First-principles data

Compound  Space group  Functional  Effective mass of electrons [m_e]
Cs4OBr2  I4/mmm, no. 139  vdW-DF3-opt1  0.39